Simulation summary

At the HSE06 on r2SCAN geometries level, GaP (F-43m) with 6.25% of the P atoms replaced by S (1.5×10²¹ cm⁻³) (periodic array of neutral dopants, at the undoped r2SCAN lattice, no spin-orbit coupling) (remark: not checked against measurements) shows a L-valley energy relative to the conduction band minimum in the undoped host of 0.238 eV, a L-valley energy shift with respect to the CB edge due to doping of 0.032 eV, a conduction band energy at the Γ point with respect to the CBM in the pristine host of 0.505 eV and a dopant-induced change in the offset of the zone-center conduction valley from the band edge of -0.076 eV.